First-principles data

PBEsol gives randomly placed Hf atoms on Cu sites in Cu (Fm-3m) (2.9 per 100 lattice sites) a minimum Hf–Hf nearest-neighbor distance of 2.85 Å, a minimum Hf–Cu nearest-neighbor distance of 2.51 Å and a minimum Cu–Cu nearest-neighbor distance of 2.42 Å.